## hexagonal Sc<sub>3</sub>B<sub>5</sub>Bi (No. 187)
r2SCAN results
density: 5.57 g/cm³
energy above competing phases: 74 meV/atom
cohesive energy: 5.81 eV/atom
states at Fermi level: 0.34 per eV per atom

## orthorhombic YGe (No. 62)
PBEsol results
shear modulus: 63 GPa
Young's modulus: 153 GPa

## orthorhombic Sc<sub>4</sub>YbO<sub>6</sub> (No. 63)
PBEsol results
shear modulus: 88 GPa
Young's modulus: 224 GPa

## hexagonal Pt<sub>3</sub>Ti<sub>2</sub>Lu<sub>3</sub> (No. 193)
r2SCAN results
largest atomic moment: 0.69 μB
magnetisation: 0.20 T
size of the spin polarisation at Fermi level: 4 %
lead of parallel spins over the best other order: 18 meV per magnetic atom

## Ag24(AsO4)7(PO4) (R3)
HSE06 results
density: 6.43 g/cm³

## monoclinic Ca<sub>2</sub>Li<sub>3</sub>PN<sub>4</sub> (No. 12)
HSEsol results
formation energy: -1.0 eV per atom

## monoclinic PaYSr<sub>2</sub>O<sub>6</sub> (1 1 -2) (No. 14)
r2SCAN results
surface energy: 1.2 J/m²

## trigonal LiTlBaMgP<sub>2</sub>O<sub>12</sub>S (No. 147)
G₀W₀@r2SCAN results
theoretical band gap by G0W0: 4.81 eV

## hexagonal Co<sub>3</sub>HfB<sub>2</sub> (20-21) (No. 191), NM calculation
r2SCAN results
work function: 4.5 eV

## Ir9HgSn8Bi2 (R-3m)
r2SCAN results
formation energy: -0.2 eV per atom

## cubic Pa<sub>2</sub>Ba<sub>2</sub>O<sub>7</sub> (No. 227)
HSE06 results
theoretical least direct gap: 2.75 eV

## anatase-type ZrO<sub>2</sub> (No. 141)
r2SCAN, Reuss's bound at 300 K results
Reuss bulk modulus at 300 K by r2SCAN: 181.1 GPa
experiment: ZrO2 (ZrO2 type, 7-coordinated, P21/c): bulk modulus = 210 GPa

## cubic InPb<sub>3</sub>Te<sub>4</sub> (No. 221), interstitial H
r2SCAN results
binding energy of one added H atom: -0.54 eV
volume that one added H atom takes up: 19.5 Å³
change of the cell's net moment with one H atom added: 0.00 μB

## monoclinic GaIr<sub>5</sub>Ta<sub>4</sub> (No. 10)
r2SCAN results
bulk modulus: 279 GPa

## rhombohedral TiS<sub>2</sub> (No. 166)
r2SCAN+rVV10 results
density: 3.22 g/cm³
energy above competing phases: 39 meV/atom
cohesive energy: 5.17 eV/atom
states at Fermi level: 0.07 per eV per atom
experiment: TiS2 (P-3m1): density = 3.22 g/cm³ (approximate), cohesive energy = 4.94 eV per atom (heats of formation)

## rhombohedral V<sub>4</sub>TlS<sub>8</sub> (10-14) (No. 160)
r2SCAN results
surface energy: 0.2 J/m²